DFT results

When MoS<sub>4</sub>W (space group P2/m) is calculated with LDA, the volume is 17 Å³/atom. When Nb<sub>2</sub>Si<sub>6</sub>V (space group C222) is calculated with PET-OMat-S (machine-learned potential), the volume is 14 Å³/atom. We ran MACE-MPA-0 (machine-learned potential) on O<sub>6</sub>PbSr<sub>2</sub>Ti (space group Amm2) (P = 9 GPa) and found that its volume is 13 Å³/atom. When Ga<sub>3</sub>NO<sub>3</sub> (space group P6<sub>3</sub>/m) (under biaxial strain of +0.5% in the (0001) plane) is calculated with PBEsol, the volume is 13 Å³/atom.